DFT results

Compound & Case & Method & Remark & Internuclear distance of the fluorine-aluminum bond [Å] \\
\hline
F-covered AlN(0001) (3 F per 4 topmost Al) & surface F atom (bonded to Al; 0.1 Å below the adsorbate-free surface's top heavy atom; one of 3 alike) beside intact adsorbed HBr, coverage = 1.00/nm2 & r²SCAN+rVV10 & the slab has an unscreened polarization field; at best metastable, as a reacted form is lower; a bond of the surface opens & 1.66 \\